{"formula": "Ag8Te23SI8", "sg": "P1, #1", "xc": "HSE06", "lattice constant a [Å]": 10.37, "lattice constant b [Å]": 10.16, "lattice constant c [Å]": 16.32}
{"formula": "TaCu2Al", "sg": "P4mm, #99", "case": "(110) surface, 6.0-Å-thick slab", "xc": "HSE06", "density of states within about 0.2 eV of the Fermi level [states/eV per atom]": 0.433}
{"formula": "SnSi6C", "sg": "Cm, #8", "case": "(010) surface, 9.1-Å-thick slab", "xc": "PBEsol", "work function [eV]": 4.71}
{"formula": "In3Ga3Al2N8", "sg": "Pm, #6", "xc": "r2SCAN", "lattice constant a [Å]": 5.730, "lattice constant b [Å]": 3.285, "lattice constant c [Å]": 10.72}
{"formula": "CaPtSn", "sg": "P-62m, #189", "case": "(10-10) surface, 6.4-Å-thick slab", "xc": "r²SCAN+SOC", "density of states within about 0.2 eV of the Fermi level [states/eV per atom]": 0.432}
{"formula": "CaZnSbH", "sg": "R3m", "xc": "SG4", "calculated gap between filled and empty levels [eV]": 0.063}
{"formula": "HfW2TiO8", "sg": "Immm, #71", "xc": "PBEsol", "formation energy [eV/atom]": -2.61}
{"formula": "GeS2", "sg": "P4_2/nmc, #137", "case": "vanadium atom occupying a Ge lattice site, on 1 of 8 sublattice sites", "xc": "DSH", "calculated widest gap near the Fermi level [eV]": 2.331, "calculated gap between filled and empty levels [eV]": 2.331, "net spin moment of the cell [μB]": 1, "largest spin moment on one atom [μB]": 1.125, "experiment": "undoped GeS2 (phase not stated): band gap = 3.4 eV"}